First-principles data

r2SCAN+rVV10 predicts that Fe2Sr2OS2Cl2 (I4/mmm, tetragonal) (under uniaxial strain of +1% in the [001] direction) has a calculated energy band gap of 0.00 eV.

B3PW91 predicts that MgLi2GeSe4 (I-4, tetragonal) has a calculated energy band gap of 3.40 eV.

vdW-DF-cx gives SnIrSe4 (C2/m, monoclinic) a calculated energy band gap of 0.00 eV.

LDA (VWN) gives InTaS2 (P-6m2, hexagonal) (+2.4% [0001] uniaxial strain, lateral dimensions fixed) a calculated energy band gap of 0.00 eV.

MS2 gives TlPtTa (F-43m, cubic) a calculated energy band gap of 0.99 eV.

r2SCAN meta-GGA predicts that γ-CsPbI3 (Pnma) has a calculated energy band gap of 2.88 eV.

HSE06 hybrid DFT gives Hg2AgBSe4 (I-4, tetragonal) a calculated energy band gap of 0.66 eV.

HSE06+D3(BJ) predicts that BSe (R-3m, rhombohedral) (ε_biax = +2% in the (0001) plane, all other strains zero) has a calculated energy band gap of 2.53 eV.

mBEEF gives HfCdO3 (Cmcm, orthorhombic) (with the lattice vectors of CaHfO3) a calculated energy band gap of 3.01 eV.

HSE06 hybrid DFT predicts that CaBaO4 (Cmmm, orthorhombic) has a calculated energy band gap of 4.27 eV.

DFT-LDA gives Mg2LiNaI6 (Cm, monoclinic) a calculated energy band gap of 3.02 eV.

HSE06 hybrid DFT gives HfSeH2 (Pmn21) a calculated energy band gap of 0.64 eV.

Experiment gives unstrained Sb2Se3 (orthorhombic, Pnma) a band gap of 1.2 eV (0 K, approximate). GW (G₀W₀@HSE06) gives orthorhombic Sb2Se3 (ε_biax = -2% in the (010) plane) a calculated energy band gap of 1.36 eV.

r2SCAN+rVV10 predicts that ZnZr5 (P-62m, hexagonal) has a calculated energy band gap of 0.00 eV.

HSE06 hybrid DFT predicts that Al2Rh3Nb (P4/mmm, tetragonal) (with the lattice vectors of NbRh3Ga2) has a calculated energy band gap of 0.00 eV.

TM gives Al6PAs5 (P-4m2, tetragonal) (P = 3 GPa) a calculated energy band gap of 1.30 eV.

HSE06 hybrid DFT predicts that Hf3SiO8 (I-42m, tetragonal) has a calculated energy band gap of 6.25 eV.

r2SCANh gives GaAlIn2Te4 (Cm, monoclinic) a calculated energy band gap of 1.06 eV.

r2SCAN meta-GGA predicts that Zn2CuAu (Pmmn, orthorhombic) has a calculated energy band gap of 0.00 eV.

DFT-LDA gives In2SnPd (Cmmm, orthorhombic) (remark: doubtful: it relaxed to a cell whose proportions differ from the given one's by over 8%) a calculated energy band gap of 0.00 eV.

HSE03+SOC gives Sn2BiNaO6 (R3, rhombohedral) a calculated energy band gap of 3.03 eV.

WC+SOC gives Pd2PtSc (P4/mmm, tetragonal) (P = 5 GPa) a calculated energy band gap of 0.00 eV.

r2SCAN+rVV10 gives Zn2AcPN4 (I-42m, tetragonal) (ε_biax = +2.25% in the (100) plane, all other strains zero) a calculated energy band gap of 1.63 eV.

r2SCAN meta-GGA gives Sn2VNb5 (P-4m2, tetragonal) a calculated energy band gap of 0.00 eV.